DFT results

spinel In2ZnO4 | HSEsol | volume 12.4 Å^3/atom
Sr2OTe (P4/nmm) | HSEsol | high-frequency dielectric constant ε_∞ 4.73 | frequency of the lowest-lying optic mode at the zone centre 50 cm^-1 | highest Γ-point phonon frequency including LO–TO splitting 479 cm^-1
Sc3InS6 (I41/amd) | DFT-HSE06 | formation energy from the elements -1.78 eV per atom
SrCaZn (P4/nmm) | r²SCAN+rVV10 | density 3.23 g/cm3 | energy above the convex hull of competing phases 24 meV atom⁻¹ | cohesion energy 2.08 eV per atom | density of states at the Fermi level 0.85 per eV per atom
MnZnF6 (R-3) | Boltzmann equation in the hybrid HSE06 (remark: without scattering by spins) | HSE06 Boltzmann-transport lattice thermal conductivity anisotropy (highest/lowest direction) at 300 K 1.33 | lowest principal lattice thermal conductivity (LTC) at 300 K from an HSE06 phonon BTE calculation 2.97 W m-1 K-1 | directionally averaged HSE06 κ_L at 300 K 3.3 W m-1 K-1
Th3RhTe2 (P4/mmm) | Meep, on r²SCAN+rVV10 | extinction ratio of the wire grid at 365 nm 33.2 dB | 365 nm transmittance as a wire-grid polarizer 64 %
spinel Fe2CoO4 (Fd-3m) | Boltzmann equation in r²SCAN+U | κ_C/(κ_P + κ_C) at T = 300 K (r2SCAN+U phonon BTE) 2.52 % | mean phonon Γ/ω at 300 K (r2SCAN+U BTE) 1.68 %
ordered Mg0.75Hg0.25Te (P-43m) | AMSET without the carriers' screening of phonons (r²SCAN's bands fitted to HSE06's, with spin-orbit coupling) | relative contribution of polar optical phonons to electron scattering in the pure crystal at 300 K 99 % | best-to-worst-axis S²σ ratio at 300 K from AMSET, at the electron concentration that maximizes the best-axis S²σ 1.0 | (S²σ)_max along the best-performing axis (n-type, T = 300 K, AMSET) 3.5 μW/(cm K²) | AMSET n-type conductivity at 300 K for n = 10¹⁹ cm⁻³ 180 S/cm | electron drift mobility μ computed using AMSET at a carrier density of 10¹⁹ cm⁻³ and 300 K 112 cm²/Vs
cubic GeTe, (100) surface | r²SCAN+rVV10 | E_vac − E_VBM 4.40 eV
CaGa2S4 (R-3m) | ensemble Monte Carlo (on r²SCAN's valleys corrected by HSE06) | electron ⟨v⟩ over the first 50 nm travelled at F = 100 kV/cm 1.71 10⁷ cm/s | electron drift velocity under an applied field of 100 kV/cm 1.79 10⁷ cm/s
In2MgS4 (Fd-3m) | DFT-HSE06 | computed direct band gap 2.75 eV | computed band gap including spin-orbit coupling 2.73 eV
TbB2 (P6/mmm) | phonons alone in r²SCAN, at 300 K | electron λ_mfp (300 K, r2SCAN, any SOC correction applied) 8.4 nm | resistivity due to phonon scattering at 300 K, calculated with the r2SCAN functional and any correction for spin-orbit interaction 16.55 μΩ-cm
NbTiBi2SmO9 (P21) | HSEsol (remark: 4f levels left out) | computed direct band gap 3.99 eV | computed band gap including spin-orbit coupling 3.94 eV
Rb3GdBr6 (C2) | DFT-HSE06 | computed energy band gap 5.63 eV
WZnSrBaO6 (F-43m) | DFT-r2SCAN | formation energy from the elements -2.69 eV per atom
Au13Li3 (Amm2), (211) surface | DFT-r2SCAN | surface energy 0.89 J/m^2